LiPtInSn in F-43m, (110) surface | r²SCAN+rVV10 | E_surf 0.55 J/m2
silver aluminium oxide (10-10) surface in P6_3/mmc | band alignment in G0W0 (on r²SCAN's bands) | G0W0 ionization potential 6.51 eV | electron affinity χ of the lowest-energy surface from G_0W_0 3.52 eV